Calculated properties

compound  case  functional  outward z-displacement of Au at time 24.65 fs [Å]  outward z-displacement of Au at time 51.46 fs [Å]  outward z-displacement of Au at time 75.64 fs [Å]  outward z-displacement of Au at time 108.41 fs [Å]  outward z-displacement of Au at time 144.41 fs [Å]  outward z-displacement of Au at time 192.41 fs [Å]
bare Au(111)  recoil ejection of Au from the surface, kick along the outward normal to the Au atom, which has 9 Au-Au bonds to the surface and is outermost, 0.87 nm² cell at 0 K, one trajectory after a recoil of 4.587 eV  r²SCAN molecular dynamics  0.52  1.05  1.50  2.03  2.52  3.04